{"compound": "VMn₃Ru₄", "space_group": "Pmmm", "method": "r2SCAN", "E_form [eV/atom]": -0.21}
{"compound": "Ra₂NpO₂(PO₄)₂", "space_group": "C2/m", "method": "r2SCAN+U", "E_form [eV/atom]": -3.06}
{"compound": "Li₂Mg₆Pd", "space_group": "P3̄m1", "method": "r2SCAN", "E_form [eV/atom]": -0.21}
{"compound": "Fe₂TiO₄", "space_group": "C2/c", "method": "r2SCAN+U", "E_form [eV/atom]": -2.25, "measured": "Fe2TiO4 (Fd-3m): formation enthalpy -1515 kJ/mol (298 K)"}
{"compound": "Mg2Rh5InSi2", "space_group": "P4/mbm", "method": "r2SCAN", "E_form [eV/atom]": -0.74}
{"compound": "Sn₂MoF₈", "space_group": "P1̄", "method": "r2SCAN+U+rVV10", "E_form [eV/atom]": -2.57}
{"compound": "Sr₄SnRuO₈", "space_group": "P4/mmm", "method": "r2SCAN", "E_form [eV/atom]": -2.48}
{"compound": "Sc4HfIr5", "space_group": "P4/mmm", "method": "r2SCAN", "E_form [eV/atom]": -1.09}
{"compound": "Yb(OH)₂Cl", "space_group": "Pnma", "method": "r2SCAN+rVV10", "E_form [eV/atom]": -2.16}
{"compound": "Sn₄Se₃S", "space_group": "P2/c", "method": "r2SCAN+rVV10", "E_form [eV/atom]": -0.43}
{"compound": "Na₂AsI₅", "space_group": "Cm", "method": "r2SCAN+rVV10", "E_form [eV/atom]": -0.74}
{"compound": "CdZnSe₂", "space_group": "Pnma", "method": "r2SCAN+rVV10", "E_form [eV/atom]": -0.69}
{"compound": "K₄Mn₃Cl₁₀", "space_group": "I4/mmm", "method": "r2SCAN+U+rVV10", "E_form [eV/atom]": -1.94}
{"compound": "V₈Ga₂Al", "space_group": "C2/m", "method": "r2SCAN", "E_form [eV/atom]": -0.22}
{"compound": "TaFe₂Pt₈", "space_group": "C2/m", "method": "r2SCAN", "E_form [eV/atom]": -0.44}
{"compound": "Cr₅Ir", "space_group": "Cmmm", "method": "r2SCAN", "E_form [eV/atom]": -0.02}